DFT results

According to r2SCAN + T-matrix and Boltzmann transport, a substitutional Mo dopant (Mo_C) in cubic diamond (C) (charge -1, 1 unpaired electron, no free-carrier scattering) (remark: this method missed its lab check on dopants that give free carriers; leaves out scattering by the defect's spin or reorientation; rough, as its electronic state depends on the k-points; the force constants are rough) has a number density of defects degrading the 300 K lattice thermal conductivity by 10% of 1.1e+18 cm⁻³ and a number density of defects degrading the 300 K lattice thermal conductivity by 50% of 1.7e+19 cm⁻³. At the transition-state theory on optB88-vdW//r2SCAN+rVV10 level, the reaction N-H* + HfCl4 → N-HfCl3* + HCl on amorphous Si2N2O with surface coverages of 1.7 nm⁻² for NH2, 3.4 nm⁻² for OH and 3.4 nm⁻² for NH (1.18 nm² cell, gas at 10 Pa) (remark: r2SCAN+rVV10 missed its lab check on sticking probabilities; a lower path may exist; includes a surface proton's move; its edge-sharing tetrahedra may be unusually reactive; one patch of a glass that a learned potential made; the slab has a lower form; with estimated vibrations) shows a log10[k(250 °C)/s⁻¹] for the adsorbed precursor state reacting of -2.9. According to r2SCAN+rVV10, a freestanding (110)-oriented monoclinic HfO2 (P21/c) thin film with a thickness of 8 cation layers (at +1.5% biaxial strain, bare) (remark: not checked against measurements) has an average bond length d_avg in cation layer 1 from the surface (mean of both sides of the slab) of 2.072 Å, an average bond length d_avg in cation layer 2 from the surface (mean of both sides of the slab) of 2.129 Å, an average bond length d_avg in cation layer 3 from the surface (mean of both sides of the slab) of 2.124 Å and an average bond length d_avg in cation layer 4 from the surface (mean of both sides of the slab) of 2.132 Å. At the PBE0-D3(BJ)//ωB97X-D3(BJ) level, the vapor-phase conversion of Rh(CH2CHCH2)(CO)2 into RhH(CH2CHCH2)Cl(CO)2 via HCl oxidative addition (remark: the same calculation in ωB97M-V missed its lab check on transition metals' reaction enthalpies; the path may end in a higher isomer of the product) shows a ΔH_rxn at 298 K of -18.9 kJ mol⁻¹. At the transition-state theory on optB88-vdW//r2SCAN+rVV10 level, the reaction O-H* + Hf(NMe2)4 → O-Hf(NMe2)3* + HNMe2 (Hf(NMe2)4 = tetrakis(dimethylamido)hafnium) at a full inhibitor layer of acetic acid (bound by AcOH + OH* → C2H3O2* + H2O; 3.4 per nm²), less one molecule per cell, on amorphous SiO2 with 4.1 OH/nm² (1.45 nm² cell, gas at 10 Pa) (remark: not checked against measurements; from a constrained structure, not a true saddle; one patch of a glass that a learned potential made; the slab has a lower form; with estimated vibrations) shows a log10 of the site-normalized net reaction rate in s⁻¹ at 150 °C, with competing channels neglected of 4.1, a log10 of the site-normalized net reaction rate in s⁻¹ at 250 °C, with competing channels neglected of 4.0 and a log10 of the site-normalized net reaction rate in s⁻¹ at 350 °C, with competing channels neglected of 3.3. According to r²SCAN, Mn at an interstitial site (Mn_i) in zinc-blende Si0.5Ge0.5 (space group F-43m, #216) (an ordered alloy, in its lowest form at each charge) (remark: the spin is unsure; not checked against measurements) has a trap level E_t − E_v (0/+1) of 0.50 eV, a rate of change with pressure of E_T − E_V for the (+1/0) level of -23 meV/GPa and a shift per unit pressure of the (+1/0) trap depth measured from the conduction band edge, E_C − E_T of 5 meV/GPa. According to HSE06-D3(BJ)//r2SCAN+rVV10, the etch step (*N)SiF3 + H2O(g) → *NH + SiF3(OH)(g) (H2O breaking the last Si-N back bond; once the site has reacted with 2 HF) on amorphous Si3N4 with surface concentrations [F] = 4.3 nm⁻² and [NH] = 4.3 nm⁻² (at the Si that starts bonded to F at 1.57, F at 1.57, F at 1.58 and N at 1.68 Å, whose 1.68 Å bond breaks, 1.16 nm² cell) (remark: r2SCAN+rVV10 missed its lab check on barriers; a higher saddle may lie on the way; its edge-sharing tetrahedra may be unusually reactive; one patch of a glass that a learned potential made; one site of one small amorphous model; the reference surface relaxed to a lower form; the surface is metastable, as it has a lower form) has an E_a (from the adsorbed state) of 1.40 eV, a TS energy relative to isolated reactants of 0.74 eV and an E_a,rev (from adsorbed products) of 1.13 eV. According to GGA-PBEsol, a Si self-interstitial (Si_i) in IrSi (space group Pnma, #62) (remark: not checked against measurements; the perfect crystal would probably distort at 0 K; the crystal distorts easily, so it may depend on the cell; may not be converged with the cell's size) has an effective defect formation energy in the stoichiometric compound at 300 °C of 2.93 eV. At the r²SCAN level, an O atom (bonded to 1 In, 1 Ga and 2 Zn; 3.95 Å from the defect) at interstitial H (charge +1; as a hydroxyl; nearest metals Zn at 2.6 Å, In at 2.6 Å, In at 2.6 Å, Zn at 3.0 Å and Ga at 3.0 Å) in amorphous In-Ga-Zn-O (In:Ga:Zn = 2:1:1) (remark: such values missed their lab check; a learned potential made the glass) shows a ¹⁷O quadrupolar coupling constant C_Q of -1.78 MHz and an asymmetry parameter η of the electric field gradient tensor of 0.53. At the r²SCAN level, a periodically ordered alloy containing 1 Ca_Al per 8 Al lattice sites in AlN (space group P63mc, #186) (wurtzite structure, neutral Al7CaN8 cell of symmetry Cm, in shear on (10-10) along [-12-10], other stresses relaxed) (remark: the cell distorts with no load, and only one orientation of that was followed) shows a shear-induced dilatation at 21% shear strain of -2.2 %, a shear-induced dilatation at 21.9% shear strain of -2.5 %, a shear-induced dilatation at 22.8% shear strain of -2.9 % and a shear-induced dilatation at 24.5% shear strain of -5.3 %. According to r2SCAN+rVV10, an N atom (bonded to 2 C, and to Ti of the surface) of intact adsorbed imidazole on pristine TiN(100) (coverage 0.86 per nm²) has a smallest bonded N–C distance of 1.32 Å, a maximum N–C bond length of 1.37 Å, a N–Ti bond length to the surface of 2.25 Å and a height relative to the topmost heavy atom of the surface before adsorption of 2.2 Å. According to r2SCAN-D4/SMD//B3LYP-D4, the aqueous cleavage of the Si-H bond of Si(SiH3)(NH2)(OH)-H (a cluster model of silicon with nitrogen) by F⁻ (3 further explicit waters, etchant at 1 mol/L, associative path) (remark: this method missed its lab check) has a relative free energy ΔG of the adduct INT3 at 25 °C with the separated reactants as reference of 13.8 kJ mol⁻¹, a G(TS4) − G(separated reactants) for Si-H cleavage at 25 °C of 52.0 kJ mol⁻¹, a Gibbs energy of the fourth intermediate relative to the separated reactants (with the bond broken and a new group on the center, 25 °C) of 16.6 kJ/mol, a free energy of the fifth transition state (hydrogen transfer) with respect to the isolated reactants at 25 °C of 15.0 kJ mol⁻¹ and a Gibbs free energy of the product complex relative to the separated reactants at 25 °C of -73.8 kJ mol⁻¹.